Li2RhScO4 [P-3m1], on the lattice of Li2RhAlO4
functional: GGA-PBEsol
theoretical direct band gap: 1.270 eV

BiSbSe3 [R3m], R3m order with 50% unlike pairs
functional: PBE+D3(BJ)
configurational energy relative to the ordered R3m structure containing 33% unlike pairs: -3.000 meV per atom